First-principles data

Task: estimate the r2SCAN ΔSCF on r2SCAN+rVV10 geometries result for a surface Ga atom (bonded to 4 O, and to 2 O of the adsorbate; 1.9 Å below the adsorbate-free surface's top heavy atom) beside the adsorbed product of the step OH* + AcOH → OAc* + H2O on hydroxylated β-Ga2O3(010), with 5.8 terminal OH and 5.8 bridging OH per nm² (coverage 0.73 per nm²) (remark: its lab check passed, but had no case like this; its calibration, in a metal, may not carry over; the product may have lower forms).
Answer: core-level Ga 2p3/2 binding energy (from the vacuum level of the adsorbate-free surface, calibrated to one measured line) 1122.55 eV